Computed values

## orthorhombic Ta3Ru3Pd2 in Pmmm, -2.25% biaxial strain parallel to (100), zero out-of-plane strain
PBEsol results
N(E) within ~0.2 eV of EF: 0.692 states/eV per atom
total energy per atom referenced to zero strain: 29.83 meV atom⁻¹
average in-plane stress (tensile positive): -14.68 GPa

## rhombohedral Sc4RhNi2Zn in R-3m
PBEsol results
N(E) within ~0.2 eV of EF: 0.639 states/eV per atom
G_VRH: 50.08 GPa
aggregate Young's modulus Y (VRH): 131.2 GPa
elastic tensor component C11: 181.5 GPa
elastic tensor component C12: 85.61 GPa
elastic tensor component C13: 79.14 GPa

## orthorhombic InB4P4Sb in Imm2
mBEEF results
N(E) within ~0.2 eV of EF: 0.047 states/eV per atom

## tetragonal Fe2InSi in P4/mmm
r2SCAN results
remark: doubtful: it relaxed to a cell whose proportions differ from the given one's by over 8%
N(E) within ~0.2 eV of EF: 0.518 states/eV per atom
mean carrier speed at the Fermi energy: 4.389 10⁵ m/s
spin polarization ratio near the Fermi energy: -52.32 %
G_VRH: 53.67 GPa
aggregate Young's modulus Y (VRH): 141.6 GPa
elastic tensor component C11: 185.9 GPa